First-principles data

(001) face of bare monoclinic HfO2, ordered monolayer of the phosphonic acid C11H26NO3P (R-PO(OH)2 → RPO3H* + H*, R = 11-aminoundecyl, H* on a surface anion), 3.79 molecules per square nanometre, with 1 in the computational cell by optB88-vdW on rev-vdW-DF2 geometries (remark: not checked against measurements; the surface may rebuild to a lower form) => reaction energy per molecule relative to the uncoated surface and gas-phase molecules (negative = favorable) -4.89 eV